Computed values

According to DFT-PBEsol, cobalt (P6₃/mmc) (uniaxial tension along [0001] superimposed on a constant hydrostatic pressure of 4 GPa, other stress components relaxed, stress and strain relative to the hydrostatic state) has a true tensile stress (at 1% tensile strain) of 4.28 GPa, a true tensile stress (at 2.5% tensile strain) of 10.2 GPa, a true tensile stress (at 5% tensile strain) of 18.8 GPa, a true tensile stress (at 7.5% tensile strain) of 25.7 GPa and a true tensile stress (at 10% tensile strain) of 31.5 GPa.

At the DFT-r2SCAN level, an ordered alloy with Nb on 1 of 16 Ru sites in ruthenium metal (P6₃/mmc) (electrically neutral P-6m2 cell of Ru₁₅Nb, tensile test along [0001], fully relaxed apart from the imposed strain) shows a true tensile stress (at 11.1% tensile strain) of 39.4 GPa, a true tensile stress (at 12.5% tensile strain) of 38.5 GPa and a true tensile stress (at 15% tensile strain) of 37.1 GPa.

According to DFT-PBEsol, an ordered alloy with Ta on 1 of 8 Ti sites in titanium mononitride (Fm-3m) (neutral Ti7TaN8 cell of symmetry Fm-3m, in tension along [100], other stresses relaxed) has a true tensile stress (at 15% tensile strain) of 34.8 GPa and a true tensile stress (at 17.5% tensile strain) of 33.6 GPa.

According to DFT-r2SCAN, an ordered alloy with Au on 1 of 16 Cu sites in copper (Fm-3m) (neutral Cu₁₅Au cell of space group Im-3m, uniaxial tension along [110], other stress components relaxed) has a true tensile stress (at 1% tensile strain) of 1.31 GPa, a true tensile stress (at 2.5% tensile strain) of 2.89 GPa, a true tensile stress (at 5% tensile strain) of 4.47 GPa, a true tensile stress (at 6.2% tensile strain) of 4.79 GPa, a true tensile stress (at 7.5% tensile strain) of 4.82 GPa and a true tensile stress (at 8.8% tensile strain) of 4.71 GPa.